{"formula": "La₃SnI₃", "sg": "I4₁32, #214", "case": "compare: elements", "xc": "RPBE", "V0 (RPBE) [Å3/atom]": 41.81, "RPBE formation energy [eV atom⁻¹]": -1.196}
{"formula": "Cu3NiCr8S16", "sg": "R3m", "xc": "PBEsol+DMFT at 600 K with a fixed double counting", "minimum of the magnetic-ion character at the VBM and at the CBM (DMFT, 0 if gapless or if the gap is set by a wide band) [%]": 0.00}